Simulation summary

formula  space group  case  theory  remark  result
Si4O5N2 on Si(001)  -  N atom (bonded to 1 B at 1.53 Å and 2 Si at 1.70 to 1.72 Å; bonded to the added B; 2.1 Å into the amorphous Si4O5N2 from the interface) at a Si dangling bond (backed by two N and one O) with B in place of the Si (charge 0; 1.6 Å into the amorphous Si4O5N2 from the interface) in a stack  r²SCAN ΔSCF on HSE06 geometries  atoms' shifts narrowly missed their lab check; one small model of the interface  N 1s CLS vs. mean BE inside defect-free a-Si₄O₅N₂ -0.17 eV
silicon (100) surface, 2×1 dimer reconstruction, with one hydrogen atom on each dimer atom  -  reaction Si-H* + PCl3 → Si-Cl* + PHCl2, at a gas pressure of 10 Pa, in a 1.18 nm² simulation cell  transition-state theory on HSE06-D3(BJ)//r²SCAN+rVV10  r2SCAN+rVV10 missed its lab check on sticking probabilities  Arrhenius activation energy for reaction from the adsorbed state (250 °C) 1.32 eV; lg(k/s⁻¹) for the reaction starting from the adsorbed state, 250 °C -0.2; log10 of the backward rate constant (s⁻¹) at 250 °C -6.0; log10 γ (γ = reaction probability per collision) at 250 °C -12.6
hydroxylated ZrO₂(1̄11) in the monoclinic phase, with 4.5 bridging OH/nm²  -  butanethiol adsorbed, at a gas pressure of 10 Pa, in a 1.33 nm² simulation cell  transition-state theory on rev-vdW-DF2//r²SCAN+rVV10  not checked against measurements; includes a rearrangement of the surface  common logarithm of the fraction of sites occupied by the intact molecule at equilibrium at 250 °C, disregarding reactions -4.5
polar orthorhombic HfO₂  Pca2₁  defect pair of substitutional Si on the Hf site and substitutional N on the O site, most stable geometry for each charge state  HSE06  its two charges lie on unlike sites or axes; not checked against measurements  transition level (-1/+1) above Ev 2.32 eV; linear pressure coefficient of ε(+1/-1) − E_VBM 5 meV/GPa; pressure coefficient of the (+1/-1) transition level relative to the conduction band, as depth below the CBM 4 meV/GPa
bond-scission step CH₃C(O)₂CHC(CH₃)O(a) → acac(a) + O(a) on the Ir(111) slab  -  acac: acetylacetonate  harmonic transition-state theory on RPBE//rev-vdW-DF2  -  log₁₀ of the forward rate constant kf (s⁻¹) at 200 °C 1.6; log₁₀ of the forward rate constant kf (s⁻¹) at 300 °C 3.6; log₁₀ of the forward rate constant kf (s⁻¹) at 400 °C 4.9; log₁₀(k_−1/s⁻¹), reverse step, per site with θ = 1 for each reacting adsorbate, T = 300 °C 2.4
perovskite-phase SrZrO₃  -  (110)-oriented film under 0% biaxial strain, space group P1̄  r²SCAN+rVV10  not checked against measurements  average length of the bonds to strontium 2.672 Å; minimum bond length around Sr 2.512 Å; effective number of nearest neighbors around Sr 7.8; max. Sr displacement from ideal site 0.18 Å; average length of the bonds to zirconium 2.097 Å; minimum bond length around Zr 2.095 Å
Al substituting for Sn in free-standing monolayer 1T-SnSe₂  -  -  r²SCAN+rVV10  a carrier spreads over the cell; not checked against measurements  formation energy when neutral (from fcc Al and α-Sn) -0.18 eV
Cu  Fm3̄m  substitutional Ag  RPBE on r²SCAN geometries  not checked against measurements  Ag defect formation energy (reference: elemental bulk Ag) 0.46 eV
InGaZnO4  P2/m  Ga on Zn's site next to a vacancy of In, Ga and Zn ordered in rows, charge -2, on the In site with 6 O at 2.15 to 2.21 Å, atom: O with 1 Ga at 1.82 Å and 2 In at 2.11 Å, 1.8 Å from the defect  r2SCAN  -  ground-state Bader charge of O -1.28 e; change in O Bader charge relative to the perfect crystal 0.00 e
cyclo[CH(SiCl₂)CHCHCHCH]* → cyclo[CH(SiCl)CHCHCHCH]* + Cl* on Si-terminated tetragonal MoSi₂(112)  -  -  RPBE//rev-vdW-DF2  the surface itself rearranges  activation energy from the adsorbed reactant 0.86 eV
amorphous indium-zinc oxide (1:3 In:Zn)  -  Zn atom (bonded to 4 O at 1.94 to 2.02 Å), pristine, quenched model 1  LAK on r²SCAN geometries  such values missed their lab check; a learned potential made the glass  ⁶⁷Zn quadrupolar coupling constant C_Q 16.1 MHz
CHCHCHCC adsorbed on Ni-terminated δ-Ni2Si(100) (axes b < a < c)  -  -  optB88-vdW//rev-vdW-DF2  the same calculation in rev-vdW-DF2 missed its lab check  ΔEf [CH₄(g)/H₂(g) reference] 6.76 eV